{"formula": "MgCdCa8Se10", "sg": "P3m1", "xc": "PBEsol", "hole mass (harmonic mean over directions) [m_e]": 0.348}